Computed values

Within rev-vdW-DF2, CH3OH on the (321) surface of molybdenum precovered with 5.4 iodine atoms per nm² (A = 1.11 nm²) (remark: this method missed its lab check on clean surfaces) is found to have an adsorption energy, with more negative values meaning stronger binding of -0.44 eV and a ΔΔE_ads vs. clean surface (positive = weaker binding) of 0.60 eV. H2 on the Ni-terminated (100) surface of δ-Ni2Si (axes b < a < c) bearing 13.4 Si atoms per nm² (A = 1.05 nm²) was studied in RPBE//rev-vdW-DF2 (remark: the same calculation in rev-vdW-DF2 missed its lab check on clean surfaces), where its adsorption energy, with more negative values meaning stronger binding equals 0.03 eV. Si2Cl6 on Si-precovered (15.6 nm⁻²), Si-terminated NiSi2(111) (A = 1.15 nm²) was studied in r2SCAN+rVV10//rev-vdW-DF2 (remark: the same calculation in rev-vdW-DF2 missed its lab check on clean surfaces), where its adsorption energy, with more negative values meaning stronger binding equals -0.47 eV and its ΔΔE_ads vs. clean surface (positive = weaker binding) equals 0.04 eV. Within r2SCAN+rVV10, ZnEt2 adsorbed on fluorinated monoclinic ZrO2(001), with 7.5 bridging F per nm² (associative (non-dissociative) adsorption at 0.93 nm⁻²) (remark: not checked against measurements) is found to have an Ead (negative values indicate attraction to the surface) of -1.22 eV. Within r2SCAN+rVV10//rev-vdW-DF2, Cl adatom on Si-terminated tetragonal MoSi2(112) at a C6H6 precoverage of 1.8 nm⁻² (A = 1.65 nm²) (remark: the same calculation in rev-vdW-DF2 missed its lab check on clean surfaces; an adsorbed state may be short-lived) is found to have an adsorption energy, with more negative values meaning stronger binding of -3.73 eV. Within r2SCAN+rVV10//rev-vdW-DF2, SiH3CH3 adsorbed on Ru/Si-terminated CsCl-type RuSi(110) precovered with 7.2 Cl per nm² (A = 0.97 nm²) (remark: the same calculation in rev-vdW-DF2 missed its lab check on clean surfaces; the layer rearranges into a higher form than its reference, and a lower one may exist) is found to have an adsorption energy, with more negative values meaning stronger binding of -1.06 eV. Si3H8 on Ni/Si-terminated NiSi(111) with 1.9 Me-amd nm⁻² preadsorbed (1.54 nm² cell, Me-amd: N,N'-dimethylacetamidinate) was studied in RPBE//rev-vdW-DF2 (remark: the same calculation in rev-vdW-DF2 missed its lab check on clean surfaces; the layer rearranges into a higher form than its reference, and a lower one may exist; an adsorbed state may be short-lived; it may split as it lands; the search may have missed a lower arrangement of the layer), where its adsorption energy, with more negative values meaning stronger binding equals 0.30 eV. TaCl5 adsorbate on a clean GaN(10-10) substrate (associative (non-dissociative) adsorption at 1.01 nm⁻²) was studied in HSE06-D3//r2SCAN+rVV10 (remark: not checked against measurements; partly dissociated, with a bond stretched by over 18%), where its Ead (negative values indicate attraction to the surface) equals -4.79 eV. Within HSE06-D3//r2SCAN+rVV10, Hf(NMe2)4 adsorbed on fluorinated anatase TiO2(001), with 4.7 terminal F per nm² (associative (non-dissociative) adsorption at 0.78 nm⁻²) (remark: not checked against measurements; the real surface's reconstruction is left out; at best metastable, as a reacted form is lower in r2SCAN+rVV10) is found to have an Ead (negative values indicate attraction to the surface) of -3.05 eV. NH3 adsorbed on Rh(211) precovered with 1.7 (Cp) per nm² (1.78 nm² cell) was studied in r2SCAN+rVV10//rev-vdW-DF2 (remark: the same calculation in rev-vdW-DF2 missed its lab check on clean surfaces; the search may have missed a lower arrangement of the layer; the slab's lower magnetic state isn't used), where its adsorption energy, with more negative values meaning stronger binding equals -1.12 eV. Within r2SCAN+rVV10//rev-vdW-DF2, AlH3(N(CH3)3) adsorbed on Ir(111) precovered with 2.5 Me-amd per nm² (1.61 nm² cell, Me-amd: N,N'-dimethylacetamidinate) (remark: the same calculation in rev-vdW-DF2 missed its lab check on clean surfaces; it may split as it lands) is found to have an adsorption energy, with more negative values meaning stronger binding of -4.20 eV. BCl3 on As-S-dimer-terminated GaAs(100) with (2×2) periodicity (associative (non-dissociative) adsorption at 0.78 nm⁻²) was studied in HSE06-D3//r2SCAN+rVV10 (remark: not checked against measurements), where its Ead (negative values indicate attraction to the surface) equals -0.84 eV. pyridine adsorbed on AlN(10-10), with one NH2 on each top Al and one H on each top N (associative (non-dissociative) adsorption at 1.08 nm⁻²) was studied in RPBE-D3//r2SCAN+rVV10 (remark: not checked against measurements), where its Ead (negative values indicate attraction to the surface) equals -0.47 eV. Within RPBE-D3//r2SCAN+rVV10, Sn(NMe2)4 adsorbed on hydroxylated monoclinic HfO2(001), with 7.6 bridging OH per nm² (coverage 0.95 per nm², intact) (remark: not checked against measurements; at best metastable, as a reacted form is lower in r2SCAN+rVV10) is found to have an Ead (negative values indicate attraction to the surface) of -1.69 eV. Within r2SCAN+rVV10//rev-vdW-DF2, HCl* on Al-terminated θ-CuAl2(001) with 19.2 H* per nm² already present (A = 1.46 nm²) (remark: the same calculation in rev-vdW-DF2 missed its lab check on clean surfaces) is found to have an adsorption energy, with more negative values meaning stronger binding of -0.15 eV. Within r2SCAN+rVV10//rev-vdW-DF2, AlH(CH3)2(ads) on (Al,Rh)-terminated RhAl(110) with CH2CHCH2(ads) already present at 3.0 nm⁻² (A = 1.01 nm²) (remark: the same calculation in rev-vdW-DF2 missed its lab check on clean surfaces) is found to have an adsorption energy, with more negative values meaning stronger binding of -2.76 eV. O2* on Al-terminated Ni2Al3(10-11) was studied in optB88-vdW//rev-vdW-DF2 (remark: the same calculation in rev-vdW-DF2 missed its lab check; some starts fell apart, so it may be short-lived), where its adsorption energy, with more negative values meaning stronger binding equals -4.12 eV and its formation energy relative to H2O(g) and H2(g) equals 0.65 eV. Within optB88-vdW//rev-vdW-DF2, CO adsorbate on the Si-terminated (011) surface of PtSi (axis setting b < a < c) precovered with 15.8 Si atoms per nm² (A = 1.58 nm²) (remark: the same calculation in rev-vdW-DF2 missed its lab check on clean surfaces; the surface itself rearranges; the search may have missed a lower arrangement of the layer) is found to have an adsorption energy, with more negative values meaning stronger binding of -1.01 eV and a ΔΔE_ads vs. clean surface (positive = weaker binding) of -0.40 eV. Within optB88-vdW//rev-vdW-DF2, Al(EtCp)(CH3)2 adsorbed on Al-terminated NiAl(100) (remark: the same calculation in rev-vdW-DF2 missed its lab check; an adsorbate's ring lies on the surface, and has nearly left its metal) is found to have an adsorption energy, with more negative values meaning stronger binding of -2.95 eV and a formation energy referenced to solid Al and gas-phase CH4 and H2 of 5.05 eV. Within r2SCAN+rVV10, PH3 adsorbed on TiN(111), with a full layer of F in the places of the next N (coverage 1.08 per nm², intact) (remark: not checked against measurements; an idealized termination) is found to have an Ead (negative values indicate attraction to the surface) of -0.17 eV. HI adsorbed on Al/Ir-terminated IrAl(110) precovered with 4.9 I per nm² (1.02 nm² cell) was studied in r2SCAN+rVV10//rev-vdW-DF2 (remark: the same calculation in rev-vdW-DF2 missed its lab check on clean surfaces), where its adsorption energy, with more negative values meaning stronger binding equals -0.61 eV and its ΔΔE_ads vs. clean surface (positive = weaker binding) equals 0.14 eV. Within r2SCAN+rVV10//rev-vdW-DF2, SiH2I2 on the Si-terminated (110) surface of Mo3Si precovered with 5.9 I/nm² (A = 1.35 nm²) (remark: the same calculation in rev-vdW-DF2 missed its lab check on clean surfaces) is found to have an adsorption energy, with more negative values meaning stronger binding of -0.43 eV. Si2Cl6/hydroxylated bixbyite In2O3(111), bridging OH density 3.4 nm⁻² (associative (non-dissociative) adsorption at 0.56 nm⁻²) was studied in RPBE-D3//r2SCAN+rVV10 (remark: not checked against measurements; at best metastable, as a reacted form is lower in r2SCAN+rVV10; a bond of the surface opens), where its Ead (negative values indicate attraction to the surface) equals -1.44 eV. RhCl(CO)2 adsorbed on silicon-terminated RhSi(011) with the MnP structure (lattice axes b < a < c) and a precoverage of 7.6 Cl per nm² (A = 1.58 nm²) was studied in RPBE//rev-vdW-DF2 (remark: the same calculation in rev-vdW-DF2 missed its lab check on clean surfaces; the layer rearranges into a higher form than its reference, and a lower one may exist; an adsorbed state may be short-lived), where its adsorption energy, with more negative values meaning stronger binding equals 0.66 eV.